Simulation summary

BaPbOS [R3m], -1% [0001] uniaxial strain
functional: DFT-PBE
average transverse strain: 0.273 %

BiTaTe₄ [Pmn2₁]
functional: PBE+D3(BJ)
length of lattice vector a: 3.863 Å
length of lattice vector b: 7.461 Å
c-axis length: 12.69 Å
crystallographic density Dx: 8.174 g cm⁻³
mean NN distance: 2.823 Å
min. Te–1NN distance: 2.708 Å